## AlBO3 in Pnma
r2SCAN results
modulus of rigidity: 133 GPa
elastic modulus: 331 GPa